When vanadium (V, which isn't a vacancy) on Sn's site in rutile SnO2 (P42/mnm) (net spin 1 μB at charge +2 and 0 μB at charge +1) is calculated with DD-r2SCAN (remark: such barriers missed their lab check, and real ones can be far lower), the classical capture barrier from the configuration-coordinate curves (electron capture at charge +2) is 0.89 eV. We ran DFT-HSE06 on Ag replacing Ti in rutile titanium dioxide (P42/mnm) (charge 0, spin 1/2, about D2h symmetry, nucleus: O with 3 Ti at 1.95 to 1.97 Å, 4.54 Å from the atom with the most spin, mean of 2 alike) (remark: this charge is never the stable one) and found that its principal ¹⁷O hyperfine value (smallest in size) is -3.33 MHz, its principal ¹⁷O hyperfine value (middle in size) is -3.52 MHz, its principal ¹⁷O hyperfine value (largest in size) is -8.23 MHz and its core-polarization part of the isotropic ¹⁷O hyperfine coupling is 0.90 MHz. We ran rev-vdW-DF2 on Sn_5 on fully CH3-terminated Si(111) (one CH3 on each top Si atom) (minimum-energy configuration found, non-reacted with the surface) (remark: the same calculation in r2SCAN+rVV10 missed its lab check; the program warned about an electronic state) and found that its binding energy per atom against free atoms (positive if bound) is 2.56 eV. We ran rev-vdW-DF2 on SiH3N(CH3)2 adsorbed on Ru/Si-terminated CsCl-type RuSi(110) precovered with 6.2 CO per nm² (slab cell with a surface area of 0.97 nm²) (remark: the surface itself rearranges; an adsorbed state may be short-lived) and found that its longest Si-H bond length within the adsorbate is 1.74 Å. When Zr-O bond breaking by H3PO4(aq) in ZrO2 modeled as a Zr(OH)3-OZr(OH)3 cluster (1 M etchant, 3 more waters treated explicitly, bond from the metal to the incoming group forms first) is calculated with ωB97M-V/C-PCM//B3LYP-D4 (remark: this method missed its lab check; includes the metal's uptake of water; the metal may hold too few waters; forms with a further bridge, which can be much lower, were left out), the Gibbs energy of the product complex relative to the separated reactants (25 °C) is -148.3 kJ/mol. We ran PBEsol ΔSCF on r2SCAN+rVV10 geometries on an F atom (bonded to Ti of the surface; one of 3 alike) of reacted SF4 (split into S (on Si and Ti), 3 × F (on Ti) and F (on Si and Ti)) on clean C54 TiSi2(001) surface (surface coverage 0.64 nm⁻²) (remark: not checked against measurements; the thin slab distorts; the surface is metastable, as it has a lower form; other products may be lower) and found that its core-level F 1s binding-energy shift (relative to F bonded to S in gaseous SF4, a mean over 4 such atoms, after adding the adsorbate-free surface's work function) is -6.27 eV. We ran r2SCAN+rVV10 on a free-standing (100) film of 6 cation layers cut from polar orthorhombic (Pca21) ZrO2 (polar axis c, 1×2 cell, bare, doped with 1 Y for Zr and 1 interstitial H per 51 Å² cell, dopants in the outermost cation layer) (remark: not checked against measurements; the doped film is only metastable) and found that its solution energy (taking up bixbyite Y2O3 and H2O and giving off monoclinic ZrO2) is -1.362 eV per Y and its change on doping in the vacuum-level step (face near the dopants minus far face) is -1.12 eV. When O vacancy in amorphous In–W–O with a cation ratio In:W of 14:1 is calculated with DD-PBE0 (remark: a learned potential made the glass; not checked against measurements; only 9 of 24 sites gave a value; in r2SCAN it would probably ionise first at most sites; a larger cell would probably lower r2SCAN's barrier at most sites), the standard deviation over sites of the lowest single-hop barrier (charge 0, the vacancy moves) is 0.57 eV. We ran DFT-PBEsol on the band of the bend of OH bonded to Si (mixed with the Si-O stretch of OH bonded to Si; 2 modes per cell) at the reacting site after the step O-H* + HfCl4 → O-HfCl3* + HCl on Si0.5Ge0.5(100) with every dimer's Si capped by OH and its Ge by H, the OH groups on alternate sides of the row (1.2 nm² per periodic cell) (remark: one random arrangement of the alloy; the product may have lower forms) and found that its harmonic wavenumber (intensity-weighted mean) is 770 cm-1. When Pd_2 supported on β-Si3N4 (10-10) with 4.5 NH2 per nm² and 4.5 NH per nm² (minimum-energy configuration found, non-reacted with the surface) is calculated with rev-vdW-DF2 (remark: the same calculation in r2SCAN+rVV10 missed its lab check; may include a change of the surface itself), the binding energy per atom against isolated adatoms (positive if bound) is 0.23 eV and the energy to detach one atom as an isolated adatom is 0.46 eV. When an O atom (bonded to 3 In and 1 Zn; 3.06 Å from the defect) at an O vacancy (charge +2; the missing O was bonded to 2 In and 1 Ga; nearest metals In at 1.4 Å, In at 2.5 Å, Zn at 2.9 Å, Ga at 3.0 Å and Zn at 3.3 Å) in amorphous InGaZnO_x (In/Ga/Zn molar ratio 5/1/3) is calculated with HSE06 on r2SCAN geometries (remark: such values missed their lab check; a learned potential made the glass; includes a lasting rearrangement of the glass), the quadrupole coupling C_Q of ¹⁷O is 1.66 MHz. When an O atom (bonded to 2 In and 2 Ga at 1.90 to 2.27 Å) in amorphous InGaZnO_x (In/Ga/Zn molar ratio 3/2/1) (pristine structure from quench run 3) is calculated with DFT-r2SCAN (remark: such values missed their lab check; a learned potential made the glass; the sign means little, as η is near 1), the quadrupole coupling C_Q of ¹⁷O is 3.12 MHz and the field-gradient asymmetry η is 0.91.